| Compound | Symmetry | System | Theory | Result |
|---|---|---|---|---|
| GaRuNbO6 | P-1 | - | r2SCAN | largest atomic magnetic moment 1.04 μ_B; magnetic polarization J 0.00 T |
| FeV(BO3)2 | R-3 | start: HSE06 | spin-polarised G0W0 from HSE06 | energy of the lowest unoccupied d state relative to the CBM (G0W0 on HSE06) 0.00 eV |
| Sc2SiTe5 | P2/m | - | r2SCAN+rVV10 | average volume per atom 30.4 Å³/atom |
| beta-KSiH3 | - | - | r2SCANh | calculated energy band gap 2.85 eV |